DFT results

Formula; Case; Method; Remark; Interatomic potential energy U(r) at r = 0.9 Å [eV]; Interatomic potential energy U(r) at r = 1 Å [eV]; Interatomic potential energy U(r) at r = 1.1 Å [eV]; Interatomic potential energy U(r) at r = 1.2 Å [eV]; Interatomic potential energy U(r) at r = 1.3 Å [eV]; Interatomic potential energy U(r) at r = 1.4 Å [eV]
magnesium–phosphorus neutral-atom pair in isolation; lowest electronic state found, relative to the separate atoms; scalar-relativistic Hartree-Fock; not checked against measurements; 72.17; 49.74; 35.54; 26.01; 19.27; 14.31